Simulation summary

Calculations on NiRh2 (space group Immm) (on the lattice of IrRh2) with r2SCAN yield a net magnetic moment of 0.9 μB/atom.
Calculations on Ag2Co5 (space group I4/mmm) with r2SCAN (remark: doubtful: it relaxed to a cell whose proportions differ from the given one's by over 8%) yield a net magnetic moment of 1.4 μB/atom.
With r2SCAN, we obtain for FeIr3 (space group P4/mmm) (+1.5% biaxial strain in the (001) plane) a net magnetic moment of 0.0 μB/atom.
Calculations on CoPdNi2 (space group P4/mmm) with r2SCAN yield a net magnetic moment of 1.0 μB/atom.
With SCAN, we obtain for TaCo3S4 (space group P-43m) (remark: not the ground state) a net magnetic moment of 0.8 μB/atom.
With PBEsol+SOC, we obtain for Ru2Si3 (space group I4/mmm) a net magnetic moment of 0.1 μB/atom.
With r2SCAN, we obtain for MoRu (space group Pm-3m) a net magnetic moment of 0.6 μB/atom.
With PBEsol, we obtain for CrIr3 (space group Pm-3m) (uniaxially strained by +3% along [111]) a net magnetic moment of 0.3 μB/atom.
With LDA, we obtain for MnCo2Al3 (space group P4/mmm) a net magnetic moment of 0.3 μB/atom.
With WC, we obtain for CrCu3Se4 (space group P-43m) a net magnetic moment of 0.1 μB/atom.
With r2SCAN, we obtain for CdMn2TiO6 (space group R3) (on the lattice of CdMn2SnO6) a net magnetic moment of 0.8 μB/atom.
With r2SCAN, we obtain for MnGa2Se4 (space group I-4) (-3.6% biaxial strain in the (001) plane) a net magnetic moment of 0.7 μB/atom.